Simulation summary

r2SCAN+U fit to orders, mean field run on La2CoMnO6 [P21/c, #14] finished: mean-field T_C from exchange constants fitted to the energies of magnetic configurations = 358 K
r²SCAN run on Ba2TaMoO6 [Cmmm, #65] finished: ΔE_f = -3.0 eV per atom
GGA-PBE run on Ta5Os2Al [I4/mmm, #139] finished: net spin moment = 0.0 Bohr magnetons per atom
HSE run on Tl2SnSe5 [I4/mcm] finished: calculated smallest direct gap = 1.04 eV
r2SCAN+U run on LiCuMnTeO6 [P1, #1] finished: net spin moment = 0.3 Bohr magnetons per atom
HSEsol run on AgBeSi3P5 [P1] finished: calculated smallest direct gap = 1.96 eV, crystal density = 3.32 g/cm³
r²SCAN run on As2Te2Se [Cm] finished: crystal density = 4.45 g/cm³, decomposition energy (negative if stable) = 40 meV/atom, atomisation energy per atom = 2.57 eV per atom
r2SCAN+U run on Be2CrF7 [P63/mmc, #194] finished: largest atomic magnetic moment = 2.40 μ_B, net magnetization = 0.00 T, energy of the lowest non-ferromagnetic order relative to the ferromagnetic state = -1 meV per magnetic atom
r2SCAN+U run on CuCr3O6 [R3, #146] finished: crystal density = 5.45 g/cm³
r²SCAN run on RhSn [Pm-3m, #221] finished: crystal density = 10.86 g/cm³, decomposition energy (negative if stable) = 189 meV/atom, atomisation energy per atom = 4.65 eV per atom, D(E_F) = 0.71 per eV per atom
r²SCAN run on MnZnGe [P-62m] finished: atomic volume = 16 Å3/atom
G0W0@r2SCAN, before the exciton run on CsNa2Pb2Cl7 [P4/mmm, #123] finished: calculated fundamental gap from G0W0 without electron–hole interaction = 3.96 eV